DFT results

Crystal & Space group & Functional & Result \\
\hline
Sc$_2$Ir$_5$B$_4$ & Fmmm, orthorhombic & DFT-r2SCAN & states at the Fermi level 0.30 per eV per atom \\
AgInGe$_2$O$_6$ & C2/c, monoclinic & DFT-HSE06 & calculated least direct gap 1.93 eV; calculated band gap with spin-orbit coupling 1.74 eV \\